Compound & Space group & System & Theory & Remark & Result \\
\hline
ZrNCl & - & 2D slab & DFT (PBEsol) & without LO-TO splitting & maximum zone-center phonon frequency (no LO-TO splitting) 648 cm^-1 \\
Ga$_3$AlN$_3$Sb & P3m1 & - & DFT (LDA) & - & D$_{calc}$ 5.712 g cm⁻³; mean nearest-neighbour (NN) spacing 2.012 Å; a-axis lattice constant 3.116 Å; lattice parameter c 13.83 Å; mean bond length between the Sb site and its 4 nearest neighbours 3.009 Å \\
WMoSe$_3$Te & P3m1 & - & DFT (LDA) & - & V/N 21 Å³/atom \\
KI & P6$_3$/mmc & pressure: 2 GPa & DFT (PBE) & - & volumetric strain -12.82 % \\
Hf$_4$VCr$_2$N$_7$ & C2/m & - & MACE-MPA-0 (machine-learned potential) & - & formation enthalpy -1.3 eV/atom \\
Ba4InNbO8 & C2/m & - & GLLB-SC & - & reciprocal of the direction-averaged inverse hole effective mass 1.901 m0 \\
Mg2TiSiO6 & R3 & - & DFT (PBE) & - & theoretical E$_g$ (direct) 3.517 eV \\
HgZnSeTe & R3m & +2% [11$\bar{2}$0] uniaxial strain & Stillinger-Weber (force field) & without LO-TO splitting & maximum zone-center phonon frequency (no LO-TO splitting) 289 cm^-1 \\